Computed values

According to HSE06, as a correction to r²SCAN, the (110) face of orthorhombic bismuth indate (BiInO<sub>3</sub>) (Pna2<sub>1</sub>, orthorhombic) (remark: about 0.7 eV more on a face of like energy; a learned potential puts a cut that couldn't be used 0.13 J/m² lower) has a HSE06 electron affinity of 1.95 eV and an ionisation potential at the HSE06 level of 6.12 eV.